Calculated properties

the reaction SiH(CH3)2* → SiHCH3* + CH3* on Ru(0001) by rev-vdW-DF2 (remark: not checked against measurements; a bond is so stretched that an adsorbate may be little more than its pieces) => reaction energy (each species adsorbed separately) -0.49 eV
the reaction ZnBr* + H* → Zn* + HBr* on Mo(110) by optB88-vdW//rev-vdW-DF2 (remark: this method puts whole depositions too far uphill) => reaction energy (each species adsorbed separately) 1.98 eV
the reaction Cu(cod)* + O* → Cu(cyclo[CH2CH2CHCHCH2CHCHCH])* + OH* on Cu(111), cod: 1,5-cyclooctadiene by RPBE//rev-vdW-DF2 (remark: this method puts whole depositions too far uphill) => reaction energy (each species adsorbed separately) 0.42 eV
methylated amorphous SiO₂ with 2.8 × 10¹⁴ Si-CH₃/cm² and 1.4 × 10¹⁴ OH/cm² (SiOCH model), reaction Ru(tmm)(CO)3 → Ru(tmm)(CO)2* + CO (Ru(tmm)(CO)3 = tricarbonyl(trimethylenemethane)ruthenium) at a full inhibitor layer of butyltrihydroxysilane (bound by Si(nBu)(OH)3 → SiC4H11O3* + H*; 2.8 per nm²), 1.45 nm² supercell by r2SCAN+rVV10 (remark: not checked against measurements; a surface atom is drawn up, over an unknown barrier; one patch of a glass that a learned potential made; the slab may have a lower form) => reaction energy (from the separated reactants to the adsorbed products) 1.33 eV, reaction energy (from the separated reactants to the separated products) 1.33 eV
clean W(110), reaction MoCl5 → MoCl4* + Cl* at a full inhibitor layer of 1-hexyne (bound by BuCCH → C6H9* + ½ H2; 5.4 per nm²), less one molecule per cell,, 1.48 nm² supercell by optB88-vdW//r2SCAN+rVV10 (remark: not checked against measurements; other bonds change too; the inhibitors move aside, over an unknown barrier) => reaction energy (from the separated reactants to the adsorbed products) -0.82 eV
(2×1)-reconstructed Si(100) carrying one H on every dimer atom, etch step (*Si)2SiCl2 + Cl(g) → (*Si)SiCl3 + *Si• (Cl• breaking the Si-Si back bond; once the site has reacted with 1 HCl), 1.18 nm² surface cell by RPBE//r2SCAN+rVV10 (remark: not checked against measurements; the path was followed in a higher electronic state; without the halogen atom's spin-orbit coupling) => reaction energy (from the separated reactants to the product) -1.59 eV
reaction Ti(N(CH3)2)Cl2* → TiCl2* + N(CH3)2* on Si-terminated C54-TiSi2(111) by optB88-vdW//rev-vdW-DF2 (remark: this method puts whole depositions too far uphill) => reaction energy (each species adsorbed separately) 0.20 eV